DFT results

Calculations on cubic CuI(110) on hexagonal CdS(112̄0) with r2SCAN+rVV10 with HSE06 band edges yield a valence offset (film less substrate) of 1.42 eV and a conduction offset (film less substrate) of 1.78 eV. Calculations on R-3m SrCN2(11-20) on Imma SiB3(010) with r2SCAN+rVV10 with HSE06 band edges yield a valence offset (film less substrate) of -1.01 eV and a conduction offset (film less substrate) of 1.21 eV. Calculations on P42/mnm TiO2(100) on C2/c YNbO4(010) with r2SCAN+rVV10 with HSE06 band edges yield a valence offset (film less substrate) of 0.525 eV and a conduction offset (film less substrate) of -1.28 eV. With r2SCAN+rVV10 with HSE06 band edges, we obtain for NaF(100) on CaTa₄O₁₁(101̄2) a valence offset (film less substrate) of -2.11 eV and a conduction offset (film less substrate) of 1.78 eV. With r2SCAN+rVV10 with HSE06 band edges, we obtain for Fm-3m NaBr(100) on Pnma CsPbBr3(010) a valence offset (film less substrate) of -1.50 eV and a conduction offset (film less substrate) of 2.17 eV. Calculations on LiBr(100) on Sr₂TiO₄(001) with r2SCAN+rVV10 with HSE06 band edges yield a valence offset (film less substrate) of 1.08 eV and a conduction offset (film less substrate) of 3.68 eV. With r2SCAN+rVV10 with HSE06 band edges, we obtain for BaSi₂O₅(100) on rhombohedral Al₂O₃(011̄2) a valence offset (film less substrate) of -1.17 eV and a conduction offset (film less substrate) of -2.68 eV. With r2SCAN+rVV10 with HSE06 band edges, we obtain for BaTiSi₃O₉(0001) on hexagonal MoS₂(0001) a valence offset (film less substrate) of -2.28 eV and a conduction offset (film less substrate) of 1.34 eV. Calculations on hexagonal MoS₂(0001) on B₆As(011̄2) with r2SCAN+rVV10 with HSE06 band edges yield a valence offset (film less substrate) of 1.64 eV and a conduction offset (film less substrate) of -0.305 eV. Calculations on Y₂O₃(110) on tetragonal HfO₂(100) with r2SCAN+rVV10 with HSE06 band edges yield a valence offset (film less substrate) of -0.225 eV and a conduction offset (film less substrate) of -0.851 eV. Calculations on CaMnO₃(010) on SrMnO₃(100) with r2SCAN+rVV10 with HSE06 band edges yield a valence offset (film less substrate) of -0.236 eV and a conduction offset (film less substrate) of -0.276 eV. With r2SCAN+rVV10 with HSE06 band edges, we obtain for cubic ZnS(111)A on TeO₂(110) a valence offset (film less substrate) of -0.428 eV and a conduction offset (film less substrate) of -1.15 eV. With r2SCAN+rVV10 with HSE06 band edges, we obtain for Sr₃V₂O₈(011̄2) on trigonal SiO₂(101̄0), fit 2 a valence offset (film less substrate) of 1.34 eV and a conduction offset (film less substrate) of -1.30 eV. Calculations on MgCl₂(0001) on cubic GaN(110) with r2SCAN+rVV10 with HSE06 band edges yield a valence offset (film less substrate) of -2.64 eV and a conduction offset (film less substrate) of 1.35 eV. With r2SCAN+rVV10 with HSE06 band edges, we obtain for BaO₂(001) on GeSb₂Te₄(0001) a valence offset (film less substrate) of -1.08 eV and a conduction offset (film less substrate) of 2.55 eV. With r2SCAN+rVV10 with HSE06 band edges, we obtain for GaAs(110) on AlGaN₂(100) [wurtzite (11-20)] a valence offset (film less substrate) of 1.95 eV and a conduction offset (film less substrate) of -1.13 eV. With r2SCAN+rVV10 with HSE06 band edges, we obtain for LiNbO₂(0001) on SnS₂(0001) a valence offset (film less substrate) of 2.23 eV and a conduction offset (film less substrate) of 2.31 eV. With r2SCAN+rVV10 with HSE06 band edges, we obtain for MgO₂H₂(0001) on CdTe(111)B, fit 2 a valence offset (film less substrate) of -2.97 eV and a conduction offset (film less substrate) of 2.28 eV. With r2SCAN+rVV10 with HSE06 band edges, we obtain for Pm-3m KMgF3(100) on Cmcm AgCuS(010) a valence offset (film less substrate) of -3.30 eV and a conduction offset (film less substrate) of 5.37 eV. Calculations on Fm-3m NaCl(100) on P-62m SrP(10-10) with r2SCAN+rVV10 with HSE06 band edges yield a valence offset (film less substrate) of -5.12 eV and a conduction offset (film less substrate) of 0.425 eV. With r2SCAN+rVV10 with HSE06 band edges, we obtain for R-3m KLaO2(0001) on Fm-3m HfO2(111) a valence offset (film less substrate) of 4.36 eV and a conduction offset (film less substrate) of 4.05 eV. With r2SCAN+rVV10 with HSE06 band edges, we obtain for SrTiO₃(100) on Cu₃VSe₄(100) a valence offset (film less substrate) of -0.529 eV and a conduction offset (film less substrate) of 1.11 eV. Calculations on KMnF₃(111) on 4H SiC(101̄0) with r2SCAN+rVV10 with HSE06 band edges yield a valence offset (film less substrate) of -0.482 eV and a conduction offset (film less substrate) of 1.45 eV. With r2SCAN+rVV10 with HSE06 band edges, we obtain for InAs(111)A on Ge₂Sb₂Te₅(0001) a valence offset (film less substrate) of 0.304 eV and a conduction offset (film less substrate) of 0.261 eV.